Calculated properties

We ran r2SCAN shifted to the HSE06 gap on tetragonal Ac2NHTe (space group I-4m2, no. 119) and found that its refractive index at 589 nm (E ⊥ c) is 2.84 and its refractive index along the c axis at 589 nm is 2.82. We ran r2SCAN shifted to the HSE06 gap + spin-orbit coupling on monoclinic Na3YBi2S6 (space group C2/m, no. 12) and found that its index of refraction at 589 nm for light polarized perpendicular to the ab-plane is 2.85, its index of refraction along a at a wavelength of 589 nm is 3.27 and its refractive index at 589 nm for light polarized along b is 3.28. We ran r2SCAN+rVV10 shifted to the HSE06 gap on monoclinic LaSiTe3 (space group P21/c, no. 14) and found that its real part of the refractive index at 589 nm with the electric field 3° off the a axis is 3.51, its refractive index at 589 nm for light polarized along b is 3.56 and its refractive index at 589 nm for light polarized nearly perpendicular to the ab plane is 3.56. We ran r2SCAN shifted to the HSE06 gap on monoclinic AgBiO(SeO4) (space group C2/c, no. 15) and found that its refractive index at 589 nm for light polarized along b is 2.13, its refractive index at 589 nm nearly parallel to a* is 2.16 and its n(589 nm) at 4° from c is 2.76. We ran r2SCAN shifted to the HSE06 gap on orthorhombic Sr5Zr3F22 (space group P21212, no. 18) and found that its index of refraction along a at a wavelength of 589 nm is 1.56, its refractive index at 589 nm for light polarized along b is 1.54 and its refractive index along the c axis at 589 nm is 1.53. We ran r2SCAN shifted to the HSE06 gap on monoclinic Ag8Se2S (space group Cm, no. 8) and found that its refractive index at 589 nm for light polarized nearly perpendicular to the ab plane is 4.00, its refractive index at 589 nm for light polarized along b is 3.57 and its real part of the refractive index at 589 nm with the electric field 9° off the a axis is 3.66. We ran r2SCAN+rVV10 shifted to the HSE06 gap on orthorhombic K2LiAgCl4 (space group Imma, no. 74) and found that its index of refraction along a at a wavelength of 589 nm is 1.71, its refractive index at 589 nm for light polarized along b is 1.72 and its refractive index along the c axis at 589 nm is 1.71. We ran r2SCAN+U shifted to the HSE06 gap on rhombohedral CoBO3 (space group R-3c, no. 167) and found that its refractive index at 589 nm (E ⊥ c) is 2.33 and its refractive index along the c axis at 589 nm is 2.22. When rhombohedral Bi2ZnMnO6 (space group R3, no. 146) is calculated with r2SCAN+U shifted to the HSE06 gap, the refractive index at 589 nm (E ⊥ c) is 2.76 and the refractive index along the c axis at 589 nm is 2.68. We ran r2SCAN shifted to the HSE06 gap on Ag3OF2 (space group C2/m) and found that its n(589 nm) at 49° from c is 3.07, its refractive index at 589 nm for light polarized along b is 2.63 and its real part of the refractive index at 589 nm with the electric field 27° off the a axis is 2.21. When ZnNiAlO4 (space group C2/c) is calculated with r2SCAN+U shifted to the HSE06 gap, the real part of the refractive index at 589 nm with the electric field 22° off the a axis is 2.56, the refractive index at 589 nm for light polarized along b is 2.65 and the n(589 nm) at 21° from c is 2.87. We ran r2SCAN+rVV10 shifted to the HSE06 gap on KNbOBr4 (space group C2) and found that its refractive index at 589 nm for light polarized along b is 2.04, its refractive index at 589 nm for light polarized nearly perpendicular to the ab plane is 2.35 and its real part of the refractive index at 589 nm with the electric field 5° off the a axis is 2.42. When hexagonal SrP (space group P-62m, no. 189) is calculated with r2SCAN+rVV10 shifted to the HSE06 gap, the refractive index at 589 nm (E ⊥ c) is 2.76 and the refractive index along the c axis at 589 nm is 3.69. When monoclinic K2Cd2PoO6 (space group C2/m, no. 12) is calculated with r2SCAN shifted to the HSE06 gap, the index of refraction at 589 nm for light polarized perpendicular to the ab-plane is 1.88, the index of refraction along a at a wavelength of 589 nm is 1.98 and the refractive index at 589 nm for light polarized along b is 1.99. We ran r2SCAN+rVV10 shifted to the HSE06 gap on triclinic ReTe2Cl12 (space group P-1, no. 2) and found that its n(589 nm) at 24° from c is 2.14, its real part of the refractive index at 589 nm with the electric field 19° off the a axis is 2.26 and its real part of the refractive index at 589 nm with the electric field 36° off the b axis is 2.28. When trigonal LiAgTcF6 (space group P-31c, no. 163) is calculated with r2SCAN shifted to the HSE06 gap, the refractive index at 589 nm (E ⊥ c) is 1.65 and the refractive index along the c axis at 589 nm is 1.66. We ran r2SCAN+U shifted to the HSE06 gap on monoclinic yttrium orthoferrite (YFeO3) (space group C2/m, no. 12) and found that its n(589 nm) at 27° from c is 2.10, its real part of the refractive index at 589 nm with the electric field 51° off the a axis is 2.11 and its real part of the refractive index at 589 nm with the electric field 8° off the b axis is 2.15. We ran r2SCAN+rVV10 shifted to the HSE06 gap on orthorhombic C3H3AgN2 (space group Pbca, no. 61) and found that its index of refraction along a at a wavelength of 589 nm is 2.04, its refractive index at 589 nm for light polarized along b is 1.86 and its refractive index along the c axis at 589 nm is 2.00. We ran r2SCAN shifted to the HSE06 gap on orthorhombic Y3ReO7 (space group C2221, no. 20) and found that its index of refraction along a at a wavelength of 589 nm is 2.15, its refractive index at 589 nm for light polarized along b is 2.31 and its refractive index along the c axis at 589 nm is 2.23. When monoclinic Sr3Ce2HfP6 (space group C2/m, no. 12) is calculated with r2SCAN+rVV10 shifted to the HSE06 gap, the real part of the refractive index at 589 nm with the electric field 6° off the a axis is 3.92, the refractive index at 589 nm for light polarized along b is 3.83 and the refractive index at 589 nm for light polarized nearly perpendicular to the ab plane is 3.14. When Ba2Te3 (space group P-1) is calculated with r2SCAN+rVV10 shifted to the HSE06 gap, the real part of the refractive index at 589 nm with the electric field 39° off the a axis is 2.52, the n(589 nm) at 36° from c is 2.57 and the real part of the refractive index at 589 nm with the electric field 48° off the b axis is 7.02. We ran r2SCAN+rVV10 shifted to the HSE06 gap on monoclinic CsAgCaCl4 (space group P21/m, no. 11) and found that its refractive index at 589 nm for light polarized along b is 1.72, its n(589 nm) at 25° from c is 1.75 and its real part of the refractive index at 589 nm with the electric field 32° off the a axis is 1.76. We ran r2SCAN shifted to the HSE06 gap on rhombohedral CuNbF6 (space group R-3, no. 148) and found that its refractive index at 589 nm (E ⊥ c) is 3.32 and its refractive index along the c axis at 589 nm is 4.93. We ran r2SCAN shifted to the HSE06 gap on monoclinic AgV3O8 (space group P21/m, no. 11) and found that its refractive index at 589 nm nearly parallel to a* is 2.45, its refractive index at 589 nm for light polarized along b is 2.61 and its n(589 nm) at 6° from c is 2.84.